Computed values

As substituting for Sb (4-fold site) in Ba2Cu4GeSb3 (space group C222) (1 in 9) was studied in DFT-r2SCAN, where its electronic density of states near the Fermi level (within about 0.4 eV) equals 0.345 states/eV per atom.